Simulation summary

* Si DB (3 C back-bonds) with N on the Si site, Al₂O₃/4H-SiC(0001) near-interface, distance from interface 1 0.9 Å, within 4H-SiC, (0001) Si-face in contact with Al₂O₃: HSE06 (remark: one site in one model) d_min of the N atom (bond to C, q = -1) 1.498 Å, IAO partial charge on N (charge state -1) -0.31 e, Hirshfeld spin population of the most spin-polarized atom, N, charge state -1 0.56 μ_B